First-principles data

## low-density a-InGaZnO4 (ρ = 5.53 g/cm³), O atom (bonded to 4 In at 2.16 to 2.41 Å), quenched sample no. 2, free of defects
LAK on r2SCAN geometries results
remark: such values missed their lab check; a learned potential made the glass
¹⁷O quadrupolar coupling constant C_Q: -1.64 MHz